DFT (r2SCAN) run on cubic Ir (iridium) [Fm-3m, no. 225], substitutional Pd on the Ir site at the (111) intrinsic stacking fault (remark: this method missed its lab check) finished: change in the fault energy per 1% of sites (estimated for a dilute random solution) = -5.9 mJ/m²
DFT (r2SCAN) run on Ru [Fm-3m], Pd on Ru's site at the coherent twin boundary on (111) (remark: this method missed its lab check; the reference site may not be converged) finished: change in the fault energy per 1% of sites (estimated for a dilute random solution) = 9.3 mJ/m²
DFT (r2SCAN) run on cubic Pt (platinum) [Fm-3m, no. 225], tellurium on a platinum site at a coherent twin boundary (CTB) on (111) (remark: this method missed its lab check) finished: change in the fault energy per 1% of sites (estimated for a dilute random solution) = -6.4 mJ/m²
DFT (r2SCAN) run on Cu [Fm-3m], Nb on Cu's site at the coherent twin boundary on (111) (remark: this method missed its lab check) finished: change in the fault energy per 1% of sites (estimated for a dilute random solution) = 1.5 mJ/m²
r²SCAN (VASP) run on cubic Au (gold) [Fm-3m, no. 225], substitutional Sn on the Au site at the (111) intrinsic stacking fault (remark: this method missed its lab check) finished: change in the fault energy per 1% of sites (estimated for a dilute random solution) = -4.1 mJ/m²
r²SCAN (VASP) run on cubic Al (aluminum) [Fm-3m, no. 225], zirconium on an aluminum site at a coherent twin boundary (CTB) on (111) (remark: this method missed its lab check; the reference site may not be converged; no larger than its uncertainty) finished: change in the fault energy per 1% of sites (estimated for a dilute random solution) = 1.1 mJ/m²